Computed values

c-elemental silicon, complex of a N interstitial and substitutional C, charge +1, Cs symmetry, local vibrational mode: the highest of 5, mainly a stretch of Si-N
functional: HSE06 at r2SCAN's lattice
ω_harm (64-site cell, 1 k-point): 904 cm⁻¹

amorphous Al2O3 on amorphous InGaZn4O7, O atom (bonded to 1 Al at 1.84 Å, 1 Zn at 2.04 Å and 2 In at 2.23 to 2.49 Å; 3.9 Å from the defect's centre; 0.2 Å into the amorphous InGaZn4O7 from the interface) at an O vacancy with added 2 F (charge 0; 0.9 Å into the amorphous Al2O3 from the interface) in a stack
functional: HSE06 ΔSCF
remark: atoms' shifts narrowly missed their lab check; one small model of the interface
O 1s core-level shift (CLS) referenced to the same atom in the defect-free cell: 0.20 eV

β-Si3N4 (P63/m), Cr on Si's site, net spin 1 μB at charge +1 and 2 μB at charge 0
functional: r2SCAN
configuration-coordinate difference ΔQ between the q = +1 and q = 0 equilibrium geometries: 0.79 amu^½ Å
maximum ionic displacement between the +1 and 0 charge states: 0.07 Å

cubic indium monophosphide (F-43m, cubic), In vacancy, charge -2, spin 1/2, about C3v symmetry, nucleus: P with 3 In at 2.56 Å, with the most spin
functional: PBEsol on HSE06 geometries
remark: the isotropic part lacks core polarization; in a test radical the isotropic part was over 25% off the all-electron value
isotropic hfcc a(³¹P): 253 MHz
dipolar ³¹P hyperfine coupling T (A∥ = A_iso + 2T): 179 MHz

SO2 on clean NiAl(110), undissociated, 1.08 molecules/nm²
functional: vdW-DF2
remark: the same calculation in r2SCAN+rVV10 missed its lab check
adsorption energy (negative if bound): -1.95 eV

gaseous Ir(EtCp)(cod), 10 Pa in 100 Pa of N2, cod: 1,5-cyclooctadiene
functional: unimolecular rate theory on PBE0-D3(BJ)
remark: the same calculation in ωB97M-V missed its lab check on main-group rates; faster routes may be missing
log10 of an upper bound on the total one-step unimolecular decomposition rate in s⁻¹ at 100 °C: -26.7
log10 of an upper bound on the total one-step unimolecular decomposition rate in s⁻¹ at 200 °C: -16.9
log10 of an upper bound on the total one-step unimolecular decomposition rate in s⁻¹ at 300 °C: -10.6
log10 of an upper bound on the total one-step unimolecular decomposition rate in s⁻¹ at 400 °C: -6.1
temperature for an upper-limit total one-step unimolecular decomposition rate of 0.01 s⁻¹: 530 °C

the reaction hfac* + N2H4* → Hhfac* + NH2NH* on Ru(0001), Hhfac: hexafluoroacetylacetone (enol), hfac: hexafluoroacetylacetonate
functional: rev-vdW-DF2
remark: this method missed its lab check; a lower minimum lies just before the saddle
Ea relative to separately adsorbed reactants: 0.32 eV

second intermediate in the aqueous cleavage of the B-O bond of B(OH)F-OSi(OH)3 (a cluster model of borosilicate glass) by water (helped by H3PO4), 3 further explicit waters, etchant at 1 mol/L, associative path; at this point: adduct
functional: ωB97M-V/SMD//B3LYP-D4
Wiberg index of the scissile B–O bond to the leaving group: 0.72
central B atomic charge (IAO): 0.95 e
leaving O atom charge (IAO): -0.89 e

PO(OMe)3 adsorbed on bare Cu(111), coverage 1.14 per nm², intact
functional: r2SCAN+rVV10
net charge of the adsorbed species by Bader partitioning: -0.03 e
adsorbate-induced work-function shift, Δφ: -1.45 eV

organosilicate glass (SiCOH) with CH3/Si = 1 (Si22C22O33H66 model), one CO molecule, TS geometry at one supercell's bottleneck, centred 1.36 Å from the nearest atom of the empty host, with a closest C–H contact of 2.55 Å
functional: r2SCAN+rVV10
remark: the glass is a bond-switching model; a lower path may be missing; the top is approximate, as no saddle converged
atoms-in-molecules (AIM) net molecular charge: -0.02 e
intramolecular bond length: 1.136 Å
largest shift in position of a host atom: 1.77 Å
glass deformation energy E_def: 0.25 eV

amorphous InGaZnO4 of low density (5.53 g/cm³), In atom (neighbours O at 2.10, 2.11, 2.12, 2.14 and 2.35 Å; nearest metal Zn at 2.99 Å; 4.77 Å from the defect) at an O vacancy (charge +1; the missing O was bonded to 2 In and 1 Ga; nearest metals Ga at 1.8 Å, In at 2.4 Å, In at 3.0 Å, Zn at 3.1 Å and In at 3.4 Å)
functional: r2SCAN
remark: not checked against measurements; a learned potential made the glass; it may ionize in a larger cell; this method's Ga and In couplings were 30 to 70% too small in two measured radicals; the isotropic part lacks core polarization; this form is never the stable one in HSE06
isotropic hyperfine interaction with the indium-115 nucleus: 140 MHz
principal ¹¹⁵In hyperfine coupling constant of least magnitude: 137 MHz
A_mid(¹¹⁵In) (hyperfine principal value of intermediate magnitude): 138 MHz
principal ¹¹⁵In hyperfine coupling constant of greatest magnitude: 143 MHz

5-layer stack of GaS in AbbA BccB CaaC AbbA BccB stacking, stacking written from the bottom layer up, anion sites capitalized
functional: HSE06 on r2SCAN+rVV10 geometries
remark: not checked against measurements
energy of the valence band top at the Gamma point measured from the vacuum level above: -6.236 eV
share of the VBM partial charge density in layer 1 from the bottom: 7 %
share of the VBM partial charge density in layer 2 from the bottom: 24 %
share of the VBM partial charge density in layer 3 from the bottom: 34 %
share of the VBM partial charge density in layer 4 from the bottom: 26 %
share of the VBM partial charge density in layer 5 from the bottom: 8 %

bulk solid phase of ZrF4 (C2/c), etch reaction ZrF4(s) + 2 iPrOH(g) → ZrF2(OiPr)2(g) + 2 HF(g)
functional: ωB97M-V//r2SCAN+rVV10
remark: only r2SCAN+rVV10 has a lab check's verdict
overall ΔE per removed atom: 3.34 eV

amorphous In-Ga mixed oxide with a molar In-to-Ga ratio of 1:1, Ga atom (neighbours O at 1.81, 1.84, 1.85 and 1.89 Å; nearest metal Ga at 3.08 Å; 4.64 Å from the defect) at an O vacancy (charge +1; the missing O was bonded to 3 Ga; nearest metals Ga at 2.0 Å, Ga at 2.0 Å, Ga at 2.4 Å, In at 3.4 Å and Ga at 3.7 Å)
functional: LAK on r2SCAN geometries
remark: a learned potential made the glass; it may ionize in a larger cell; this form is never the stable one in HSE06
s-orbital spin population in the atom's PAW sphere: 0.006 electrons
p spin population ρp inside the atom's PAW sphere: 0.005 electrons
d component of the site-projected spin magnetisation (PAW sphere): 0.001 electrons

hydroxylated monoclinic ZrO2(-111), with 4.5 bridging OH per nm², reaction O-[C4H12NSi]* + Ru(EtCp)2 → O-Ru(EtCp)* + [C4H12NSi]EtCp* (Ru(EtCp)2 = bis(ethylcyclopentadienyl)ruthenium) at a full inhibitor layer of bis(dimethylamino)dimethylsilane (bound by SiMe2(NMe2)2 + H* → SiC4H12N* + C2H7N; 2.3 per nm²), less one molecule per cell,, 1.33 nm² cell, gas at 10 Pa
functional: transition-state theory on rev-vdW-DF2//r2SCAN+rVV10
remark: not checked against measurements; from a constrained structure, not a true saddle; the final products' energy is unknown; with estimated vibrations
common logarithm of the net per-site reaction rate in s⁻¹ at 150 °C, competition from other reactions ignored: -69.6
common logarithm of the net per-site reaction rate in s⁻¹ at 250 °C, competition from other reactions ignored: -56.7
common logarithm of the net per-site reaction rate in s⁻¹ at 350 °C, competition from other reactions ignored: -47.8

α-quartz SiO2(0001) with 9.7 geminal silanols per nm², N atom (in C12H31N4W; bonded to C and W; N-C 1.45 Å, N-W 1.76 Å) of reacted W(NtBu)2(NMe2)2 (turned into C12H31N4W (with H from the slab, on O)), coverage 0.70 per nm²
functional: r2SCAN ΔSCF on r2SCAN+rVV10 geometries
remark: its lab check passed, but had no case like this; other products may be lower
binding energy Eb of the nitrogen 1s level with respect to the vacuum level of the surface without adsorbates (calibrated to one measured line): 402.64 eV

reaction CH3C(O)OOH + GeF3(GeH3) → CH3COOH + GeF3(OGeH3) in aqueous solution, 1 M undissociated species in pure water, implicit solvent only
functional: LC-ωPBE-D3(BJ)/SMD//B3LYP-D4
remark: checked against only a few measurements
ΔrG(25 °C): -336.0 kJ/mol

hafnium zirconate (Pc, monoclinic), complex of substitutional N on the O site and substitutional F on the O site, polar orthorhombic phase, Hf and Zr in alternate (001) planes, charge -2, on the O site with 2 Zr at 2.04 to 2.16 Å and 1 Hf at 2.13 Å and the O site with 2 Hf at 2.12 to 2.24 Å and 2 Zr at 2.15 to 2.26 Å, atom: F with 2 Zr at 2.23 to 2.28 Å, 1 Hf at 2.24 Å, 6 O at 2.49 to 2.83 Å and 1 N at 2.83 Å, part of the defect
functional: HSE06 ΔSCF on r2SCAN geometries
remark: such values missed their lab check, which had only other elements
F 1s core-level shift with respect to F_O in the +1 charge state: -0.62 eV

missing oxygen atom in amorphous In-Ga-Zn oxide with In, Ga and Zn in the atomic ratio 3:1:1, structure 5, 168 atoms per cell
functional: HSE06 (relaxed in HSE06)
remark: a learned potential made the glass; not checked against measurements; corrected for the glass's own relaxation
effective long-range hopping barrier with the deepest site as energy zero, charge +2: 0.90 eV

gas-phase reaction BCl2(SMe) → BCl2 + SMe
functional: CCSD(T)//PBE0-D3(BJ)
remark: not checked against measurements
reaction enthalpy for bond cleavage at 298 K: 427.7 kJ/mol

gaseous MoCl4(OtBu), name: (tert-butoxo)tetrachloromolybdenum
functional: binary-encounter-Bethe (BEB) theory on Hartree-Fock orbitals with an ωB97M-V threshold
remark: not checked against measurements; its ionization threshold is unsure; Hartree-Fock's electronic state may differ from DFT's
total electron ionization cross section at 70 eV: 26.7 Å²
total electron ionization cross section at 100 eV: 26.2 Å²
total electron ionization cross section at 200 eV: 20.9 Å²
total electron ionization cross section at 500 eV: 12.3 Å²
total electron ionization cross section at 1000 eV: 7.46 Å²

pristine RuAl(110), surface Al atom (bonded to 6 Ru and 4 Al, and to 2 C and Ru of the adsorbate; 0.1 Å below the adsorbate-free surface's top heavy atom) beside reacted tricarbonyl(2,3-dimethylbutadiene)ruthenium (split into C8H10O2Ru (on Al and Ru) and CO (on Ru)), surface coverage 1.00 nm⁻²
functional: r2SCAN ΔSCF on r2SCAN+rVV10 geometries
remark: its lab check passed, but had no case like this; other products may be lower
Al 2p3/2 CLS relative to the substrate component: 0.64 eV
initial-state Al 2p3/2 chemical shift referenced to the substrate signal: 0.66 eV
core-hole screening contribution to the Al 2p3/2 BE shift relative to the substrate signal: -0.02 eV

bare Mo(110), reaction [C5H4N]* + Mo(cht)(CO)3 → [C5H4N]Mo(cht)(CO)2* + CO (Mo(cht)(CO)3 = tricarbonyl(cycloheptatriene)molybdenum) at a full inhibitor layer of pyridine (bound by pyridine → C5H4N* + ½ H2; 4.6 per nm²), 1.54 nm² cell
functional: r2SCAN+rVV10
remark: not checked against measurements; a spectator ligand has slipped on or left its metal
reaction energy from the separated reactants to the adsorbed products: 0.48 eV
energy of the separated products relative to the separated reactants: 2.64 eV

dissociative electron attachment to gas-phase SiH2Br2 yielding Br⁻ and SiH2Br
functional: PBE0-D3(BJ)//ωB97X-D3(BJ)
remark: not checked against measurements
minimum energy thermochemically required for the reaction at 0 K: 0.60 eV

gaseous AlI3
functional: PBE0-D3(BJ)
dipole moment μ: 0.00 D
highest occupied molecular orbital energy: -7.75 eV
calculated frontier orbital energy gap: 5.80 eV
ZPE: 7.8 kJ/mol
standard entropy S° at 298 K: 366 J/(mol K)

Σ3 (111)[1-10] symmetric tilt grain boundary in rock-salt HfN
functional: r2SCAN
nearest-neighbor Hf-Hf distance (shortest): 3.18 Å
shortest Hf-N contact: 2.24 Å
nearest-neighbor N-N distance (shortest): 2.79 Å

RhO(acac)(a) → RhO(a) + acac(a) on rhodium(211), acac: acetylacetonate
functional: rev-vdW-DF2
Rh–O distance in the transition state, breaking bond: 2.98 Å
transition-state imaginary-mode wavenumber with immobile slab atoms, sign dropped: 50 cm⁻¹
q_ads(TS), net Bader charge: -1.09 e
ZPE difference between transition state and initial state: -0.01 eV

Al0.75Sc0.25N (wurtzite), In content 8.33% of cation sites, fully relaxed, single Al32Sc12In4N48 SQS
functional: LDA
remark: not checked against measurements
a-axis length: 3.229 Å
lattice constant c: 5.028 Å

amorphous HfO2 with 6.7 OH/nm², reaction imidazole → N2C3H3* + H* (by N-H scission), supercell area of 1.19 nm²
functional: r2SCAN+rVV10
remark: one patch of a glass that a learned potential made
d(H–O) of the new bond in the product: 1.02 Å
d(N–Hf) of the new bond in the product: 2.35 Å

the transition state of the gas-phase ligand exchange Pt(MeCp)(CH3)3 + SiH3N(CH3)2 → Pt(N(CH3)2)(MeCp)(CH3)2 + SiH3CH3, singlet path
functional: ωB97X-D3(BJ)
r(Si–C) for the bond being formed: 2.15 Å
Mayer bond order of the developing silicon–carbon bond: 0.69

CHCHC/HfSi(210) (Si termination, lattice parameters b < c < a)
functional: optB88-vdW//rev-vdW-DF2
remark: the same calculation in rev-vdW-DF2 missed its lab check
formation energy (reference species: CH4(g), H2(g)): 3.24 eV

CaNi4B (P6/mmm), r2SCAN structure
functional: HSE06
ρλ along the a axis at constant λ: 17.8 ×10⁻¹⁶ Ω m²
ρ₀λ product along c (constant mean free path approximation): 18.1 ×10⁻¹⁶ Ω m²
resistivity times electron mean free path (same λ for all states, from the directional mean of the conductivity): 17.9 ×10⁻¹⁶ Ω m²